PET-OMAD-S (machine-learned potential) predicts that ScNiAl2 (Cmcm) (remark: without LO-TO splitting) has an ω_max(Γ) of 365 cm-1.